tetragonal La₂O₂Te (I4/mmm)
functional: HSE06
theoretical Eg: 2.82 eV